Calculated properties

Formula & Case & Theory & Nearest-neighbor Cd-Se distance (charge state 0) [angstrom] & Cd displacement from the ideal lattice site, charge state 0 [angstrom] & Nearest-neighbor Cd-Se distance (charge state -1) [angstrom] & Cd displacement from the ideal lattice site, charge state -1 [angstrom] & Nearest-neighbor Cd-Se distance (charge state -2) [angstrom] & Cd displacement from the ideal lattice site, charge state -2 [angstrom] \\
\hline
orthorhombic GeSe & germanium-site cadmium & DFT-HSE06 & 2.67 & 0.45 & 2.75 & 0.43 & 2.79 & 0.49 \\